transition-state theory on ωB97M-V//r2SCAN+rVV10 predicts that H2 adsorbed on a full inhibitor layer of benzotriazole (bound by benzotriazole + OH* → C6H4N3* + H2O; 3.6 per nm²) on a-Al₂O₃ slab with 7.2 surface OH per nm² (lateral cell area: 1.11 nm²) (remark: r2SCAN+rVV10 missed its lab check on layers' densities and losses; includes a surface proton's move; one patch of a glass that a learned potential made; the slab has a lower form) has a log10(k_des/s⁻¹) for molecular desorption at 150 °C of 12.9, a log10(k_des/s⁻¹) for molecular desorption at 250 °C of 13.0, a log10(k_des/s⁻¹) for molecular desorption at 350 °C of 13.1 and a log10(k_des/s⁻¹) for molecular desorption at 450 °C of 13.1. PBEsol predicts that Al1 Ge1 Na1 [#129] (after r2SCAN structural relaxation) has a product of bulk resistivity and electron mean free path for current along a, with constant mean free path of 42.3 ×10⁻¹⁶ Ω m², a c-axis ρ₀λ figure of merit in the constant-mean-free-path approximation of 646 ×10⁻¹⁶ Ω m² and a resistivity scaling figure of merit ρλ (constant-λ approximation, from orientation-averaged σ) of 61.4 ×10⁻¹⁶ Ω m². r2SCAN-D4//ωB97X-D3(BJ) gives the gas-phase dissociation Hf(OH)2 → Hf(OH) + OH (remark: not checked against measurements) a bond dissociation energy (BDE) at 0 K of 5.36 eV. r2SCAN predicts that w-Al₀.₇₅Sc₀.₂₅N with 6.25% O on the anion sublattice and 2.08% compensating vacancies on the cation sublattice ((0001) film, biaxial strain ε = +3%, one Al₃₅Sc₁₂N₄₅O₃ quasirandom cell, no domain walls) (remark: not checked against measurements) has a C11 of 283 GPa, a C12 of 114 GPa, a C13 of 113 GPa, a C33 of 181 GPa and a C44 of 117 GPa. PBE0-D3(BJ)//ωB97X-D3(BJ) predicts that the polar dissociation of an isolated CF₂ molecule to CF⁺ and F⁻ by electron impact (remark: not checked against measurements) has an Eth (thermochemical, 0 K) of 11.41 eV. r2SCAN + Landauer transport gives interstitial O solute at the Σ5 symmetric tilt grain boundary with boundary plane (310) and tilt axis [001] in L1_2-structured Al₃Sc (1.89 at/nm² of solute) (remark: this method missed its lab check on pure metals' clean boundaries; may not be converged) a solute-induced increase in specific grain boundary resistance of 0.22 fΩ m², a resistance–area product (RA) of 2.01 fΩ m², a ⟨R⟩, average electron reflection probability of 53.8 % and an areal Landauer conductance of 0.2672 ×10¹⁵ S/m². r2SCAN predicts that Ge on the Hf site (GeHf) in HZO (HfZrO₄) [#7] (polar orthorhombic phase, Hf and Zr in alternate (001) planes, charge -2, atom: O with 1 Ge at 1.96 Å, 1 Hf at 2.08 Å and 1 Zr at 2.11 Å, 2.0 Å from the defect) has a ground-state partial charge on oxygen from Bader analysis of -1.32 e and an O Bader charge variation ΔQ with respect to the perfect lattice of 0.01 e. LAK + Boltzmann transport with a constant mean free path gives SrGa2H2 [P-3m1] (r2SCAN structure) (remark: not checked against measurements; its Fermi surface is small, so slight doping could change this greatly) a three-axis average of the transverse orbital MR at a field-mean free path product of 100 T nm of 3.5 %, a three-axis average of the transverse orbital MR at a field-mean free path product of 1000 T nm of 190 %, a three-axis-averaged longitudinal orbital magnetoresistance at Bλ = 100 T·nm of 0.97 % and a three-axis-averaged longitudinal orbital magnetoresistance at Bλ = 1000 T·nm of 24 %. HSE06 predicts that B11 ZrAg [#129] (after r2SCAN structural relaxation) has a mean Fermi velocity vF of 6.07 ×10⁵ m/s. r2SCAN+rVV10 predicts that ZrCp(NMe2)3 adsorbed on bare RuAl(110) (non-dissociative adsorption, θ = 1.00 nm⁻²) has a surface deformation energy of 0.63 eV, an E(adsorbate in adsorbed geometry) − E(relaxed free adsorbate) of 1.65 eV, an interaction energy of the deformed adsorbate and surface of -5.22 eV and a nonlocal vdW term of the adsorption energy of -1.32 eV. r2SCAN+rVV10//rev-vdW-DF2 gives CHOH on the Sc/Si-terminated ScSi(010) surface (c < a < b setting) (remark: the same calculation in rev-vdW-DF2 missed its lab check) a formation energy (gas-phase references: CH₄, H₂O, H₂) of 1.81 eV. r2SCAN+rVV10 gives the reaction HfCl4 → HfCl3* + Cl* at a full inhibitor layer of pyridine (bound by pyridine → C5H4N* + ½ H2; 4.7 per nm²), less one molecule per cell, on bare Cu(111) surface (lateral cell area: 1.48 nm²) (remark: the inhibitors move aside, over an unknown barrier) a reacting Hf-Cl distance at the transition state of 4.37 Å and a reacting Cl-Cu distance at the transition state of 3.11 Å.